Simulation summary

Task: estimate the r²SCAN on HSE06 geometries result for P on the Si site in zircon (ZrSiO4) (charge 0, spin 1/2, about Cs symmetry, nucleus: Zr with 8 O at 2.19 to 2.33 Å, with the most spin) (remark: hardly checked against measurements for such a metal; this charge is never the stable one; the orbital term is left out, and may be large; the isotropic part lacks core polarization; in a test radical the isotropic part was over 25% off the all-electron value).
Answer: b(⁹¹Zr) (axial hf coupling, A∥ = a + 2b) 20.9 MHz

Q: What does LAK with a full core hole on r²SCAN geometries give for an O atom (neighbours Ga at 1.85 Å (which has 4 O), Ga at 1.91 Å (5 O), Ga at 1.97 Å (4 O)) in amorphous In-Ga oxide (In:Ga = 1:5) (defect-free, quenched sample 2, 1 eV broadening, energy scale calibrated to ZnO's measured peak) (remark: not checked against measurements; a learned potential made the glass)?
A: The peak photoabsorption cross section in the single-peaked O K-edge spectrum is 1.37 Mb.

Q: What does HSE06 on r²SCAN geometries give for an O atom (bonded to 3 In and 1 Zn; 3.43 Å from the defect) at an O vacancy with one H 2.5 Å away (charge -1; as H on metal; the missing O was bonded to 3 In and 1 Zn; the metals nearest to the vacant site are In at 1.6 Å, In at 1.8 Å, Zn at 2.7 Å, In at 2.7 Å and In at 3.3 Å) in amorphous In-Ga-Zn-O (In:Ga:Zn = 5:1:3) (remark: such values missed their lab check; a learned potential made the glass; metals trap two of the electrons, and in HSE06 such forms are almost never as stable as charge +1)?
A: The C_Q (e²qQ/h) of ¹⁷O is 2.39 MHz.

Q: What does DFT-r2SCAN give for an SnS-type monolayer of SnSiTe2 (Si and Te above, Sn and Te below) (in a form that is relaxed from a start with the two planes slid opposite ways, and the metals close together between the chalcogens, on the polar form's lattice) (remark: not checked against measurements; the gap closes away from the polar form, so it's sensitive to the k-mesh)?
A: The relative energy (polar phase set to zero) is -325.07 meV per 4-atom cell.

Q: What does PBEsol on HSE06 geometries give for an O vacancy (charge +2; 2.2 Å into the amorphous InGaZnO4 from the interface; nearest its centre are Zn at 2.0 Å, Ga at 2.0 Å and O at 2.1 Å) in a stack of a-SiO2 on a-InGaZnO4 (remark: atoms' shifts narrowly missed their lab check; one small model of the interface; includes a wider rearrangement of the stack; an unsure alignment; the defect has rebonded away from its first site)?
A: The defect-induced Zn 2p BE shift in the initial-state approximation (one atom, 2.0 Å from the defect center) is 0.14 eV, the defect-induced Ga 2p BE shift in the initial-state approximation (one atom, 2.0 Å from the defect center) is 0.30 eV, the defect-induced O 1s BE shift in the initial-state approximation (one atom, 2.1 Å from the defect center) is 0.48 eV, the defect-induced Zn 2p BE shift in the initial-state approximation (one atom, 2.3 Å from the defect center) is 0.31 eV, the defect-induced O 1s core-level binding energy shift (initial-state approximation, single atom at 2.4 Å from the defect centre, lower-valued of 2 groups there) is 0.18 eV and the initial-state ΔBE(O 1s) due to the defect (single atom, higher ΔBE of 2 site types 2.4 Å from defect center) is 0.63 eV.

Task: estimate the TASK on r²SCAN geometries result for BAs (F-43m) with Te on 3.12% of the As sites (1.1×10²¹ cm⁻³) (periodic array of neutral dopants, at the undoped r2SCAN lattice, no spin-orbit coupling) (remark: not checked against measurements).
Answer: Ω_cell × rms electron–dopant matrix element Mkk′ for k and k′ 0.66 Å⁻¹ apart at 0.01 eV from the band edge 27 eV Å³

Task: estimate the ωB97M-V//ωB97X-D3(BJ) result for gaseous W(CO)5(SMe2) (name: pentacarbonyl(dimethyl sulfide)tungsten).
Answer: energy of the relaxed cation relative to the cation at the neutral geometry -0.21 eV and anion relaxation energy, E(relaxed) − E(at neutral geometry), for an anion in loosely bound fragments -0.49 eV

Task: estimate the r²SCAN+rVV10 result for the reaction F* + H* → HF(g) (recombinative desorption) at two neighbouring top atoms (Ge-F and Ge-H) on otherwise H-covered Si(111) (1.15 nm² cell).
Answer: zero-point correction to the activation barrier -0.09 eV

Task: estimate the harmonic transition-state theory on r²SCAN+rVV10//rev-vdW-DF2 result for the reaction of 1,3-cyclohexadiene (chd*) to cyclo[CH2CHCHCHCHCH]* + H* on I-covered Mo(110) with 5.3 I per nm² (1.12 nm² cell, chd: 1,3-cyclohexadiene) (remark: the same calculation in rev-vdW-DF2 missed its lab check on clean surfaces' barriers; the layer rearranges into a higher form than its reference, and a lower one may exist; any barrier to entering the layer is left out; may be too fast, as any rise to the separated fragments isn't counted).
Answer: log10 of the probability of reaction per impinging gas molecule at 300 °C, provided the layer does not block it -1.3

Q: What does ωB97M-V/SMD//B3LYP-D4 give for the reaction Si(OH)3-OH + H2O (Si–O cleavage, aq) (+6 explicit H2O, pure H2O, associative) (remark: this method missed its lab check)?
A: The overall free-energy barrier ΔG‡ (25 °C, largest climb from the reactants or any earlier minimum) is 79.3 kJ mol⁻¹ and the common logarithm of the transition-state theory (TST) rate per bond per second in pure water at 25 °C is -1.1.

Task: estimate the ωB97M-V/C-PCM//B3LYP-D4 result for the aqueous cleavage of the Ga-O bond of Ga(OH)2(H2O)-OIn(OH)2(H2O) (a cluster model of an oxide of In, Ga, Zn or Sn, such as IGZO or ITO) by F⁻ (3 further explicit waters, etchant at 1 mol/L, a path on which the metal first binds the new group) (remark: this method missed its lab check; includes the metal's uptake of water; the metal may hold too few waters; forms with a further bridge, which can be much lower, were left out).
Answer: Gibbs free energy of the reactant complex relative to the separated reactants at 25 °C -59.7 kJ mol⁻¹, Gibbs free energy change at 25 °C from the separated reactants to transition state 1 (Ga-F bond-forming step) -35.6 kJ mol⁻¹ and G(intermediate) − G(separated reactants) at 25 °C (bond intact, new non-aqua ligand on the metal) -63.4 kJ mol⁻¹

Q: What does DFT-r2SCAN give for an In atom (bonded to 6 O; 3.51 Å from the defect) at interstitial H (charge +1; as a hydroxyl; nearest metals Ga at 2.4 Å, Zn at 2.6 Å, Ga at 2.7 Å, Ga at 3.3 Å and In at 3.4 Å) in amorphous In-Ga-Zn-O (In:Ga:Zn = 1:2:1) (remark: not checked against measurements; a learned potential made the glass; without the cell's charged background, about 0.2 eV higher per unit of positive charge; with the core hole its sign may differ)?
A: The initial-state contribution to the In 1s binding energy shift from the average over In atoms in the defect-free film is 0.28 eV and the initial-state In 1s core-level binding energy shift relative to the same atom in the defect-free structure is 0.12 eV.

Q: What does DFT (LDA) give for Pca2_1 HfO2:Sr with 3.12% Sr on the cation sublattice and 1.56% compensating plus 1.56% uncompensated V_O on the O sublattice (at zero stress, one Hf31SrO62 SQS realization, spatially uniform switching, roles of polar and spacer layers exchanged) (remark: not checked against measurements)?
A: The total energy change on polarization reversal with the dopant configuration frozen is 25.0 meV per formula unit and the ferroelectric polarization Ps along c, half of the total reversal 2P_s is 55.4 μC cm⁻².

Q: What does HISS give for interstitial C in monoclinic ZrO2 (P21/c) (net spin 0 μB at charge 0 and 1 μB at charge -1, in a metastable form at charge 0) (remark: one charge is never the lowest (negative U); a lower electronic state was found; the host also self-traps holes; from an extrapolated curve; such barriers missed their lab check, and real ones can be far lower)?
A: The classical barrier to hole trapping by the defect in charge state -1, from configuration-coordinate curves is 1.56 eV.

Task: estimate the DFT-HSE06 result for Ti on Hf's site next to Y on Hf's site in HfSiO4 (I41/amd) (charge 0, spin 1/2, about C1 symmetry, nucleus: O with 1 Si at 1.62 Å and 2 Hf at 2.20 to 2.26 Å, 4.53 Å from the atom with the most spin).
Answer: smallest-magnitude principal value of the ¹⁷O hyperfine tensor 2.39 MHz, oxygen-17 hyperfine interaction tensor eigenvalue with the middle absolute value 2.48 MHz, ¹⁷O A-tensor eigenvalue of largest magnitude -11.2 MHz and core correction A1c to the ¹⁷O Fermi-contact hyperfine coupling 3.62 MHz

Task: estimate the rev-vdW-DF2 result for the reaction Al(CH3CH(CH2)CH3)2(Cp)* → Al(CH3CH(CH2)CH3)(Cp)* + CH3CH(CH2)CH3* on Al/Cu-terminated θ-CuAl2(101).
Answer: Al-C bond length in the transition state (breaking bond) 2.25 Å, absolute value of the transition-state imaginary frequency, frozen slab 42 cm⁻¹, net Bader charge of the adsorbate at the transition state -0.36 e and E_ZPE(TS) − E_ZPE(IS) -0.01 eV